Simulation summary

Calculations on CaMgCo3O8 (Cm, #8) with HSE06 yield a net moment of 0.23 μB per atom.
Calculations on a (100) slab of praseodymium oxytelluride (Pr2O2Te) (I4/mmm, #139) (4.0 Å slab) with r²SCAN yield a net moment of 0.80 μB per atom.